Simulation summary

## Cs2MgF4 (space group I4/mmm)
DFT (r2SCAN) results
Cs 5p PDOS per atom integrated over occupied states: 5.9
occupied Cs 5p band center relative to the valence band maximum: -4.75 eV
F 2p PDOS per atom integrated over occupied states: 5.8
occupied F 2p band center relative to the valence band maximum: -0.90 eV

## Sr2HgUS5 (space group Cmc2_1)
r²SCAN+rVV10 results
Hg 5d PDOS per atom integrated over occupied states: 9.9
occupied Hg 5d band center relative to the valence band maximum: -7.54 eV
U 6d PDOS per atom integrated over occupied states: 2.4
U 5f PDOS per atom integrated over occupied states: 2.9
occupied U 5f band center relative to the valence band maximum: -1.15 eV
S 3p PDOS per atom integrated over occupied states: 4.9

## NaMgCo2F8 (space group Cmmm)
r²SCAN+U results
Co 3d PDOS per atom integrated over occupied states: 6.8
occupied Co 3d band center relative to the valence band maximum: -4.20 eV
F 2p PDOS per atom integrated over occupied states: 5.7
occupied F 2p band center relative to the valence band maximum: -3.85 eV

## NaSrBr2Cl (space group Cmcm)
r²SCAN+rVV10 results
Br 4p PDOS per atom integrated over occupied states: 5.8
occupied Br 4p band center relative to the valence band maximum: -1.23 eV
Cl 3p PDOS per atom integrated over occupied states: 5.8
occupied Cl 3p band center relative to the valence band maximum: -1.78 eV

## ZnRhF7 (space group Imma)
DFT (r2SCAN) results
Zn 3d PDOS per atom integrated over occupied states: 9.9
occupied Zn 3d band center relative to the valence band maximum: -3.35 eV
Rh 4d PDOS per atom integrated over occupied states: 6.3
occupied Rh 4d band center relative to the valence band maximum: -4.48 eV
F 2p PDOS per atom integrated over occupied states: 5.5
occupied F 2p band center relative to the valence band maximum: -3.20 eV

## ZrNi5Zn7 (space group Imm2)
DFT (r2SCAN) results
Zr 4d PDOS per atom integrated over occupied states: 3.5
barycentre of the filled part of the Zr 4d band referenced to the Fermi energy: -2.40 eV
Ni 3d PDOS per atom integrated over occupied states: 9.0
barycentre of the filled part of the Ni 3d band referenced to the Fermi energy: -1.94 eV
Zn 3d PDOS per atom integrated over occupied states: 10
barycentre of the filled part of the Zn 3d band referenced to the Fermi energy: -7.49 eV

## La2Pd4ZnGe3 (space group P-4m2)
DFT (r2SCAN) results
La 5d PDOS per atom integrated over occupied states: 2.1
barycentre of the filled part of the La 5d band referenced to the Fermi energy: -2.44 eV
La 4f PDOS per atom integrated over occupied states: 0.2
barycentre of the filled part of the La 4f band referenced to the Fermi energy: -1.95 eV
Pd 4d PDOS per atom integrated over occupied states: 9.3
barycentre of the filled part of the Pd 4d band referenced to the Fermi energy: -3.53 eV

## Eu3NpO7 (space group P-1)
DFT (r2SCAN) results
Np 5f PDOS per atom integrated over occupied states: 3.6
barycentre of the filled part of the Np 5f band referenced to the Fermi energy: -3.21 eV
O 2p PDOS per atom integrated over occupied states: 4.6
barycentre of the filled part of the O 2p band referenced to the Fermi energy: -3.90 eV

## CeSe2Br2 (space group C2/m)
r²SCAN+rVV10 results
Ce 5d PDOS per atom integrated over occupied states: 2.1
Ce 4f PDOS per atom integrated over occupied states: 1.0
occupied Ce 4f band center relative to the valence band maximum: -0.98 eV
Se 4p PDOS per atom integrated over occupied states: 4.1
occupied Se 4p band center relative to the valence band maximum: -2.35 eV
Br 4p PDOS per atom integrated over occupied states: 5.2

## SrAuSn (space group C2/m)
DFT (r2SCAN) results
Au 5d PDOS per atom integrated over occupied states: 9.7
barycentre of the filled part of the Au 5d band referenced to the Fermi energy: -4.56 eV
Sn 5s PDOS per atom integrated over occupied states: 1.7
barycentre of the filled part of the Sn 5s band referenced to the Fermi energy: -7.24 eV
Sn 5p PDOS per atom integrated over occupied states: 3.3
barycentre of the filled part of the Sn 5p band referenced to the Fermi energy: -2.44 eV

## Tl4SClF (space group P2_1/m)
r²SCAN+rVV10 results
Tl 6s PDOS per atom integrated over occupied states: 1.8
occupied Tl 6s band center relative to the valence band maximum: -4.43 eV
Tl 6p PDOS per atom integrated over occupied states: 0.8
occupied Tl 6p band center relative to the valence band maximum: -3.38 eV
S 3p PDOS per atom integrated over occupied states: 4.6
occupied S 3p band center relative to the valence band maximum: -1.62 eV

## Y2RuAg (space group P4/mmm)
DFT (r2SCAN) results
Y 4d PDOS per atom integrated over occupied states: 2.1
barycentre of the filled part of the Y 4d band referenced to the Fermi energy: -1.90 eV
Ru 4d PDOS per atom integrated over occupied states: 7.5
barycentre of the filled part of the Ru 4d band referenced to the Fermi energy: -1.54 eV
Ag 4d PDOS per atom integrated over occupied states: 9.7
barycentre of the filled part of the Ag 4d band referenced to the Fermi energy: -5.54 eV

## BaYPd2Ga2 (space group P-3m1)
DFT (r2SCAN) results
Ba 5p PDOS per atom integrated over occupied states: 5.9
barycentre of the filled part of the Ba 5p band referenced to the Fermi energy: -13.84 eV
Y 4d PDOS per atom integrated over occupied states: 2.1
barycentre of the filled part of the Y 4d band referenced to the Fermi energy: -2.70 eV
Pd 4d PDOS per atom integrated over occupied states: 9.3
barycentre of the filled part of the Pd 4d band referenced to the Fermi energy: -3.24 eV

## YPd2 (space group Cmcm)
DFT (r2SCAN) results
Y 4d PDOS per atom integrated over occupied states: 1.9
barycentre of the filled part of the Y 4d band referenced to the Fermi energy: -2.67 eV
Pd 4d PDOS per atom integrated over occupied states: 9.3
barycentre of the filled part of the Pd 4d band referenced to the Fermi energy: -2.94 eV

## Y3RhPt2Zn2Sn (space group Amm2)
DFT (r2SCAN) results
Zn 3d PDOS per atom integrated over occupied states: 10
barycentre of the filled part of the Zn 3d band referenced to the Fermi energy: -7.16 eV
Sn 5s PDOS per atom integrated over occupied states: 1.4
barycentre of the filled part of the Sn 5s band referenced to the Fermi energy: -7.95 eV
Sn 5p PDOS per atom integrated over occupied states: 2.9
barycentre of the filled part of the Sn 5p band referenced to the Fermi energy: -3.12 eV

## Pt3Zn (space group I4/mmm)
DFT (r2SCAN) results
Pt 5d PDOS per atom integrated over occupied states: 9.1
barycentre of the filled part of the Pt 5d band referenced to the Fermi energy: -3.39 eV
Zn 3d PDOS per atom integrated over occupied states: 10
barycentre of the filled part of the Zn 3d band referenced to the Fermi energy: -7.21 eV